RhIrO4 [Cmmm] was studied in GGA-PBEsol, where its density of states within about 0.2 eV of the Fermi level equals 0.505 states/eV per atom, its shear modulus (Hill average) equals 104.0 GPa and its Young's modulus (Hill average) equals 277.6 GPa.
Within GGA-PBE, GeHf2N4 [Pm] (remark: doubtful) is found to have a hole mass (harmonic mean over directions) of 2.295 m_e.